Co2Pd [P-3m1], Ga substituting for Co, 1 in 18
functional: LDA
lattice parameter along the a axis: 2.572 angstrom
c-axis lattice parameter: 6.147 angstrom
average distance from the impurity site to the 12 nearest atoms: 2.575 angstrom
relative variation of the volume per atom: 0.702 %

2H-SiC [P63mc], P substituting for C, under -0.75% of biaxial strain in the (0001) plane, 1 in 18
functional: PBEsol
lattice parameter along the a axis: 3.052 angstrom
c-axis lattice parameter: 5.137 angstrom
average distance from the impurity site to the 4 nearest atoms: 2.150 angstrom
relative variation of the volume per atom: 1.627 %

BiSbTe₃, two-dimensional (2D) nanosheet
functional: PBEsol
lattice parameter along the a axis: 4.289 angstrom
b-axis lattice constant: 7.441 angstrom
separation of the outermost nuclei along the surface normal: 7.442 angstrom

hexagonal close-packed Os
functional: PBEsol
lattice parameter along the a axis: 2.727 angstrom
c-axis lattice parameter: 4.316 angstrom
lab value: a = 2.733, c = 4.319 Å (hcp, 298 K)

Zr₃Ta₂C₅ [#166], nitrogen substituting for carbon (site 3 of 3), doped with 5% nitrogen
functional: r²SCAN
lattice parameter along the a axis: 3.247 angstrom
c-axis lattice parameter: 39.90 angstrom
average distance from the impurity site to the 6 nearest atoms: 2.323 angstrom
relative variation of the volume per atom: -0.390 %

LaYNb₂O₈ [#5], rhenium substituting for niobium (site 2 of 2), 1 of 4 replaced
functional: PBEsol
lattice parameter along the a axis: 7.035 angstrom
b-axis lattice constant: 11.15 angstrom
c-axis lattice parameter: 5.080 angstrom
average distance from the impurity site to the 4 nearest atoms: 1.890 angstrom
relative variation of the volume per atom: -0.629 %

Al, lead substitutional, doped with 3.7% lead
functional: PBE
lattice parameter along the a axis: 4.096 angstrom
average distance from the impurity site to the 12 nearest atoms: 2.983 angstrom
relative variation of the volume per atom: 4.041 %

Al₂Se₂ClBr [#25], (001) biaxial strain ε_∥ = -1.2%, ordered-cell indexing
functional: PBE+D3(BJ)
lattice parameter along the a axis: 3.487 angstrom
b-axis lattice constant: 5.110 angstrom
c-axis lattice parameter: 7.486 angstrom

SnGe₄Se₂Te₃ [#8], phosphorus substituting for selenium (site 2 of 2), 1 of 6 replaced
functional: PBEsol
lattice parameter along the a axis: 7.239 angstrom
b-axis lattice constant: 4.090 angstrom
c-axis lattice parameter: 16.89 angstrom
average distance from the impurity site to the 6 nearest atoms: 2.662 angstrom
relative variation of the volume per atom: -2.174 %

NbMoSe₄ [#187]
functional: r²SCAN+D3(BJ)
lattice parameter along the a axis: 3.379 angstrom
c-axis lattice parameter: 12.87 angstrom

InGa₄YN₆ [#156], carbon substituting for nitrogen (site 3 of 6), 1 of 18 replaced
functional: PBEsol
lattice parameter along the a axis: 3.324 angstrom
c-axis lattice parameter: 16.42 angstrom
average distance from the impurity site to the 4 nearest atoms: 2.049 angstrom
relative variation of the volume per atom: 0.380 %

Ge₃Sn₃N₈ [#5]
functional: PBEsol
lattice parameter along the a axis: 9.976 angstrom
b-axis lattice constant: 7.181 angstrom
c-axis lattice parameter: 6.974 angstrom
interaxial angle β in the conventional cell: 133.7 °

TiMoRe₂ [#225]
functional: PBE
lattice parameter along the a axis: 6.249 angstrom
crystallographic density D_x: 14.05 g/cc
mean nearest-neighbour distance: 2.706 angstrom
minimum interatomic distance: 2.706 angstrom

ScZr₂C₃ [#139]
functional: LDA
lattice parameter along the a axis: 3.274 angstrom
c-axis lattice parameter: 13.88 angstrom

SnTi2S6 [P-3m1]
functional: PBE+D3(BJ)
lattice parameter along the a axis: 3.481 angstrom
c-axis lattice parameter: 16.94 angstrom

MoVS4 [P-6m2], As substituting for S (next to 3 V), 1 in 16
functional: PBE+D3(BJ)
lattice parameter along the a axis: 3.147 angstrom
c-axis lattice parameter: 11.78 angstrom
average distance from the impurity site to the 3 nearest atoms: 2.502 angstrom
relative variation of the volume per atom: -0.162 %